formula & symmetry & theory & result \\
\hline
DyCd2 & P6/mmm, no. 191 & r2SCAN meta-GGA & ⟨V_Bader⟩(Dy) 19.5 Å^3; ⟨V_Bader⟩(Cd) 26.3 Å^3 \\
Y2NiAl6Si4 & R-3m, no. 166 & r2SCAN meta-GGA & ⟨V_Bader⟩(Y) 16.1 Å^3; ⟨V_Bader⟩(Ni) 30.4 Å^3; ⟨V_Bader⟩(Al) 8.2 Å^3; ⟨V_Bader⟩(Si) 33.3 Å^3 \\
La4ZnSe3 & I4/mmm, no. 139 & r2SCAN+rVV10 & ⟨V_Bader⟩(La) 24.3 Å^3; ⟨V_Bader⟩(Zn) 33.2 Å^3; ⟨V_Bader⟩(Se) 32.8 Å^3 \\
KNaAgP & P21/m, no. 11 & r2SCAN+rVV10 & ⟨V_Bader⟩(K) 21.2 Å^3; ⟨V_Bader⟩(Na) 11.0 Å^3; ⟨V_Bader⟩(Ag) 27.2 Å^3; ⟨V_Bader⟩(P) 38.3 Å^3 \\
Ca2Pd5Al2Sn & P4/mbm, no. 127 & r2SCAN meta-GGA & ⟨V_Bader⟩(Ca) 13.2 Å^3; ⟨V_Bader⟩(Pd) 24.0 Å^3; ⟨V_Bader⟩(Al) 7.7 Å^3; ⟨V_Bader⟩(Sn) 20.8 Å^3 \\
Li4SeO5 & C2/c, no. 15 & r2SCAN meta-GGA & ⟨V_Bader⟩(Li) 2.9 Å^3; ⟨V_Bader⟩(Se) 7.4 Å^3; ⟨V_Bader⟩(O) 15.4 Å^3 \\
Cs2RbIrO6 & Fm-3m & r2SCAN meta-GGA & ⟨V_Bader⟩(Cs) 33.9 Å^3; ⟨V_Bader⟩(Rb) 23.3 Å^3; ⟨V_Bader⟩(Ir) 9.1 Å^3; ⟨V_Bader⟩(O) 15.5 Å^3 \\
Li2MgGeBr6 & R3, no. 146 & r2SCAN+rVV10 & ⟨V_Bader⟩(Li) 3.9 Å^3; ⟨V_Bader⟩(Mg) 6.0 Å^3; ⟨V_Bader⟩(Ge) 17.6 Å^3; ⟨V_Bader⟩(Br) 36.0 Å^3 \\